DFT results

Calculations on tetragonal InAl3N4 (I4/mmm) (uniaxial strain ∥ [001]: +2.4%, transverse dimensions constant) with GGA-PBEsol (remark: doubtful) yield a hole conductivity effective mass (directional harmonic mean) of 0.450 m₀.
Calculations on TiSi3O8 (R-3m) (-1.5% biaxial strain in the (11-20) plane) with GGA-PBEsol yield a hole conductivity effective mass (directional harmonic mean) of 1.481 m₀, a strain energy E_s of 5.281 meV atom⁻¹ and a ⟨σ_∥⟩ (tension positive) of -2.844 GPa.
Calculations on cubic perovskite SnPbO3 with PW91 (remark: doubtful) yield a hole conductivity effective mass (directional harmonic mean) of 1.470 m₀.
With DFT-LDA, we obtain for tetragonal TaNaSO2 (P4/mmm) (remark: doubtful) a hole conductivity effective mass (directional harmonic mean) of 0.447 m₀.